First-principles data

| compound | space group | method | remark | formation energy [eV atom⁻¹] |
|---|---|---|---|---|
| NaW$_{2}$O$_{6}$ | No. 225 | r2SCAN meta-GGA | doubtful: it includes the strain energy of another functional's geometry | -2.31 |
| ordered PdSi$_{0.25}$Ge$_{0.75}$ | No. 6 | r2SCAN meta-GGA | - | -0.45 |
| Hf$_{2}$PtS$_{2}$Se$_{4}$ | No. 156 | DFT-LDA | doubtful: it includes the strain energy of another functional's geometry | -1.13 |
| LiRuIn2 | Fm-3m | r2SCAN meta-GGA | doubtful: it includes the strain energy of another functional's geometry | -0.22 |